When bis(ethylcyclopentadienyl)ruthenium adsorbed on a full inhibitor layer of butanoic acid (bound by nPrCOOH + OH* → C4H7O2* + H2O; 3.4 per nm²), less one molecule per cell, on OH-terminated amorphous SiO2 (4.1 OH nm⁻²) (1.45 nm² periodic slab model) is calculated with transition-state theory on optB88-vdW//r2SCAN+rVV10 (remark: not checked against measurements; one patch of a glass that a learned potential made; the slab has a lower form; with estimated vibrations), the Arrhenius Ea for molecular desorption at 250 °C is 0.94 eV, the log10[k_des,mol (s⁻¹)] at 150 °C is 7.0, the log10[k_des,mol (s⁻¹)] at 250 °C is 9.2 and the log10[k_des,mol (s⁻¹)] at 350 °C is 10.6.

When an O atom (bonded to 3 In and 1 Zn; 2.66 Å from the defect) at an O vacancy (charge +2; the missing O was bonded to 1 In and 3 Zn; nearest metals Zn at 2.0 Å, In at 2.3 Å, Zn at 2.4 Å, Zn at 2.5 Å and In at 3.6 Å) in a-InGaZnO (In:Ga:Zn = 5:1:6) is calculated with LAK on r2SCAN geometries (remark: such values missed their lab check; a learned potential made the glass), the ¹⁷O C_Q is 1.59 MHz.

We ran r2SCAN + T-matrix and Boltzmann transport on O on P's site in zinc-blende GaP (F-43m) (charge +1, no free-carrier scattering, 1e20 defects/cm³) (remark: this method missed its lab check on dopants that give free carriers; the defect's scattering is probably a little low) and found that its lattice thermal conductivity κL at 200 K is 46.8 W/m-K, its lattice thermal conductivity κL at 400 K is 27.1 W/m-K and its lattice thermal conductivity κL at 600 K is 19.6 W/m-K.

We ran PBE0-D3(BJ) on the gas-phase reaction Cr(dmap)3 → Cr(dmap)2 + dmap (dmap: 1-dimethylamino-2-propoxo) (remark: not checked against measurements) and found that its bond dissociation enthalpy at 298 K is 257.7 kJ mol⁻¹ and its ΔrS(298 K, 1 bar) is 250 J/(mol K).